| Formula | Space group | Case | Theory | Bulk modulus B [GPa] |
|---|---|---|---|---|
| FePd2PtNi4 | Pm | - | EAM (force field) | 172 |
| Zn₂CdHg₂Se₂Te₃ | P1 | P1 order with 59% unlike pairs | Stillinger-Weber (force field) | 53 |